## a free-standing (011) film of 8 cation layers cut from polar orthorhombic (Pca21) HfO2, polar axis c, 1×2 cell, with 3 × (OH⁻ added on the positive face and H⁺ added on the negative face) per 74 Å² cell
PBEsol on r²SCAN+rVV10 geometries results
remark: not checked against measurements; it may have no barrier to the lower form; sensitive to the arrangement of H; only metastable
vacuum level at the polarization's positive face minus that at its negative face: 0.11 eV

## unsupported 6-cation-layer (001) slab cleaved from ferroelectric o-Hf0.5Zr0.5O2 (Pca21), polar axis ∥ c, alternating Hf/Zr planes, 3 H2O added per face per 26 Å², +/− faces from as-cut P
LDA on r²SCAN+rVV10 geometries results
remark: not checked against measurements; the film left that phase as it relaxed, and what it became depends on the search; some molecules are loosely bound and turn easily; sensitive to the arrangement of H
vacuum level at the polarization's positive face minus that at its negative face: 0.87 eV

## unsupported 7-cation-layer (001) slab cleaved from ferroelectric o-ZrO2 (Pca21), polar axis [001], no adsorbates, faces labeled by the initial (as-cut) polarization direction
HSE06 on r²SCAN+rVV10 geometries results
remark: not checked against measurements; the film left that phase as it relaxed, and what it became depends on the search
vacuum level at the polarization's positive face minus that at its negative face: 0.01 eV